compound  symmetry  case  experiment  method  remark  result
Hf5ZrN6  C2/m  neutral Hf vacancy (site 2 of 3), 36-atom cell, from the pure elements  -  MACE-MPA-0 (machine-learned potential)  -  formation enthalpy 2.11 eV
Ga3AlSb4  Cm  (010) surface, 10.8 Å film  -  PBEsol  -  computed smallest direct gap 0.531 eV
GeSc2Se2Te2  Imm2  (100) face, film thickness 8.4 Å  -  LDA  doubtful: it includes the strain energy of another functional's geometry  surface energy σ 0.40 J/m2
InAlPAs  R3m  (11-20) surface, 8.1 Å film  -  WC  -  E_vac − E_CBM 4.02 eV
YSc2N3  Immm  -  -  SevenNet-0 (machine-learned potential)  -  Voigt–Reuss–Hill shear modulus 105.1 GPa; Hill-averaged Young's modulus 268.1 GPa
cubic ruthenium ditelluride  -  neutral Ru on the Te site (RuTe), 24-atom supercell  -  PBEsol  -  total magnetic moment per cell 1.926 Bohr magnetons; highest spin magnetic moment among all atomic sites 0.902 Bohr magnetons
o-hafnium oxide  Pca21  -  HfO2 (phase not stated): density = 10.108 g/cm³ (X-ray diffraction)  PBE  -  lattice parameter a 5.268 Å; b lattice parameter 5.048 Å; c 5.079 Å; mass density 10.35 g cm⁻³; average nearest-neighbor distance 2.068 Å; shortest interatomic distance 2.039 Å
HfZrSi2  Pmc21  (010) face, film thickness 15.7 Å  -  PBE  -  work function φ 3.98 eV
anatase titanium dioxide  I41/amd  (110) face, film thickness 5.3 Å  TiO2 (anatase, I41/amd): ionisation energy = 7.3 eV (valence band maximum relative to vacuum)  PBEsol  -  ionization energy 7.27 eV
Si5C2Ge3  Cm  B substituting for C (site 1 of 2), 1 in 6  -  LDA  -  ΔE_sub -1.47 eV
PtCrSb2  P-3m1  (10-10) face, film thickness 10.7 Å  -  PBEsol  -  DOS within ~0.2 eV of E_F 0.499 states/eV per atom; spin polarisation of the electronic states near the Fermi level 26.62 %; highest spin magnetic moment among all atomic sites 3.001 Bohr magnetons
Hf4ZrN5  Immm  (010) surface, 6.8 Å film  -  PBE  -  work function φ 2.25 eV